| Crystal | Case | Theory | Remark | Core-level Mo 3d5/2 binding energy (from the Fermi level, calibrated to one measured line) [eV] | Core-level Mo 3d5/2 binding-energy shift (relative to the substrate's own line) [eV] | Initial-state part of the Mo 3d5/2 shift (relative to the substrate's own line) [eV] | Final-state (screening) part of the Mo 3d5/2 shift (relative to the substrate's own line) [eV] |
|---|---|---|---|---|---|---|---|
| Mo(110) (clean surface) | surface Mo atom (bonded to 10 Mo, and to S of the adsorbate; level with the adsorbate-free surface's top heavy atom) beside intact adsorbed COS, areal coverage of 0.89 per square nanometer | r²SCAN ΔSCF on r²SCAN+rVV10 geometries | its lab check passed, but had no case like this; partly dissociated, with a bond stretched by over 18%; at best metastable, as a reacted form is lower | 227.64 | -0.26 | -0.13 | -0.13 |